Computed values

Task: estimate the EAM (force field) result for hcp Al (space group P63/mmc) (remark: without LO-TO splitting).
Answer: highest zone-center phonon 275 cm⁻¹